Simulation summary

We ran r2SCAN meta-GGA on ZrBeZn in P63mc and found that its modulus of elasticity in shear is 90 GPa and its elastic modulus is 217 GPa.